Calculated properties

## Sc<sub>4</sub>Zr<sub>2</sub>Al<sub>2</sub>ON [I4/mmm], constrained to the Sc<sub>4</sub>Zr<sub>2</sub>In<sub>2</sub>ON lattice
HSE06 results
density of states N(E) averaged over approximately E<sub>F</sub> ± 0.2 eV: 0.565 states/eV per atom

## lutetium yttrium oxide (LuYO<sub>4</sub>) [Cm]
r2SCAN results
computed minimum vertical band gap: 4.378 eV